DFT results

Within GGA-PBEsol, CoAl (Pm-3m) (in biaxial tension in (111), equal strains in the plane, free along its normal) is found to have a mean in-plane Cauchy stress at a biaxial strain of 12% of 31.4 GPa, a mean in-plane Cauchy stress at a biaxial strain of 14% of 33.3 GPa, a mean in-plane Cauchy stress at a biaxial strain of 16% of 34.5 GPa, a mean in-plane Cauchy stress at a biaxial strain of 18% of 35.2 GPa, a mean in-plane Cauchy stress at a biaxial strain of 20% of 35.4 GPa and a mean in-plane Cauchy stress at a biaxial strain of 22% of 35.2 GPa.
Within optB86b-vdW, monolayer H-WTe2 on a polar monolayer of CuInP2S6 (√3×√3 on 1×1 cells, rotated by 30°, the polar layer strained to fit, the polar layer's dipole towards H-WTe2, which lies on its side with the Cu) (remark: not checked against measurements) is found to have a valence band offset (H-WTe2's edge minus the polar layer's) of 1.030 eV, a valence band edge of H-WTe2 relative to the vacuum below the polar layer of -5.441 eV, a conduction band offset (H-WTe2's edge minus the polar layer's) of 0.369 eV and a conduction band edge of H-WTe2 relative to the vacuum below the polar layer of -4.295 eV.